Simulation summary

1. SrYAgSe3 (P21/m), (100) surface, 8.0 Å film: DFT (r2SCAN) calculated lowest direct band-gap energy E_dir 1.588 eV
2. Pb3SnSe4 (C2/m, #12): hybrid DFT (HSE06) calculated lowest direct band-gap energy E_dir 0.472 eV